{"compound": "ZnAl6SiN8", "space_group": "Pm", "method": "PBE+D3", "hole mass (harmonic mean over directions) [m_e]": 1.248}
{"compound": "NbVO5", "space_group": "Cm", "system": "-2.4% biaxial strain in the (001) plane", "method": "GGA-PBEsol", "remark": "doubtful", "hole mass (harmonic mean over directions) [m_e]": 2.120}
{"compound": "wurtzite aluminum antimonide", "space_group": "P63mc", "method": "MS2", "hole mass (harmonic mean over directions) [m_e]": 0.260, "experimental value": "AlSb (F-43m): hole mass 0.4 m_e"}
{"compound": "LuPbAsI2", "space_group": "P-6m2", "method": "r2SCAN+rVV10", "remark": "doubtful", "hole mass (harmonic mean over directions) [m_e]": 0.989}
{"compound": "HfSi3C4", "space_group": "P3m1", "method": "GGA-PBEsol", "hole mass (harmonic mean over directions) [m_e]": 0.378}
{"compound": "ordered W0.75Mo0.25S0.25Se1.75", "space_group": "P3m1", "system": "+2% biaxial (0001) strain at constant perpendicular cell length", "method": "GFN1-xTB (tight binding)", "hole mass (harmonic mean over directions) [m_e]": 0.770, "energy relative to the unstrained cell [meV/atom]": 8.854, "mean in-plane stress, positive in tension [GPa]": 3.654}
{"compound": "Cu2ScGaO4", "space_group": "P-3m1", "method": "PBE+U", "hole mass (harmonic mean over directions) [m_e]": 2.598}
{"compound": "Si6GeC5", "space_group": "P31m", "system": "+3% uniaxial strain along [11-20]", "method": "PBEsol+D3(BJ)", "hole mass (harmonic mean over directions) [m_e]": 0.526}
{"compound": "ordered HfSn0.5Si0.5O4", "space_group": "I-4m2", "method": "GGA-PBEsol", "remark": "doubtful", "hole mass (harmonic mean over directions) [m_e]": 3.892}
{"compound": "ordered In0.5Al0.5N", "space_group": "Cm", "system": "+1.5% [100] uniaxial strain", "method": "RPBE", "remark": "doubtful", "hole mass (harmonic mean over directions) [m_e]": 0.378}
{"compound": "ordered Ba0.5Ca0.5SnO3", "space_group": "P4/mmm", "method": "DFT-LDA", "remark": "doubtful", "hole mass (harmonic mean over directions) [m_e]": 0.978}
{"compound": "CaLuScTe2Se2", "space_group": "P2/m", "method": "GGA-PBEsol", "hole mass (harmonic mean over directions) [m_e]": 0.251}
{"compound": "Cs2Cu2TiSe4", "space_group": "P42/mcm", "method": "GGA-PBEsol", "remark": "doubtful", "hole mass (harmonic mean over directions) [m_e]": 1.159}
{"compound": "Cu2ScAlO4", "space_group": "P2/m", "method": "mBJ", "remark": "doubtful", "hole mass (harmonic mean over directions) [m_e]": 1.529}
{"compound": "tantalum pentoxide", "space_group": "Cmmm", "method": "GGA-PBEsol", "hole mass (harmonic mean over directions) [m_e]": 2.201}
{"compound": "HfGe3O8", "space_group": "C2/m", "method": "optB86b-vdW+U", "hole mass (harmonic mean over directions) [m_e]": 1.577}